Compound & System & Method & Remark & Decimal log of the ratio of uptake rates on TiN(100) and on TiO$_{2}$ at 150 °C & Decimal log of the ratio of uptake rates on TiN(100) and on TiO$_{2}$ at 250 °C & Decimal log of the ratio of uptake rates on TiN(100) and on TiO$_{2}$ at 350 °C \\
\hline
pristine TiN(100) against an amorphous TiO$_{2}$ surface carrying 4.1 OH groups per nm² & initial uptake of TiCl4 with no inhibitor, p$_{precursor}$ = 10 Pa & transition-state theory on optB88-vdW//r²SCAN+rVV10 (no better than guessing on published processes) & r2SCAN+rVV10 missed its lab check on sticking probabilities; first steps on ideal surfaces, not a film's selectivity; one patch of a glass that a learned potential made; this approach missed its lab check on selectivity; uptake on TiN(100) may be too high; uptake on TiO2 may be too high & 0.0 & 0.0 & 0.0 \\